Simulation summary

* diamond-cubic Ge, Ru substitutional (RuGe), at the measured lattice, charge -1, spin 1/2, about C3v symmetry, nucleus: Ge with 4 Ge at 2.45 Å, 6.23 Å from the atom with the most spin, mean of 3 alike: HSE06 (remark: sensitive to the k-mesh; rough, as it's sensitive to the k-mesh; the isotropic part lacks core polarization) smallest-magnitude principal value of the ⁷³Ge hyperfine tensor -19.0 MHz, intermediate-magnitude principal value of the ⁷³Ge hyperfine tensor -19.2 MHz, largest-magnitude principal value of the ⁷³Ge hyperfine tensor -21.8 MHz